DFT results

Ga2AlAsSe2S [Cm] by r²SCAN+rVV10 -> volume 23.3 Å³/atom